Calculations on AlMg4Sb (space group R-3m, No. 166) with DFT (PBEsol) yield a formation energy per atom of -0.09 eV/atom.
With DFT (PBE), we obtain for Ba replacing La (next to 2 C) in CIn2La6O (space group P4/mmm, No. 123) (8.33% Ba substitution) a DOS within ~0.4 eV of E_F of 0.682 states/eV per atom.